Computed values

We ran DFT (r2SCAN) on tetragonal W9Si5 (I4/mcm, tetragonal) and found that its computed energy gap is 0.00 eV.

When monoclinic Cs23Ca3GdNi4F48 (Cm, monoclinic) is calculated with r²SCAN+U, the volumetric mass density is 4.35 g/cm3 and the decomposition energy ΔEd (compound minus competing phases) is 29 meV per atom.

We ran r²SCAN+rVV10 on tetragonal Zr2MoO7 (P4/mbm, tetragonal) and found that its formation energy per atom is -2.86 eV per atom.

We ran DFT (r2SCAN) on WMn2B4 (Immm) and found that its formation energy per atom is -0.39 eV per atom.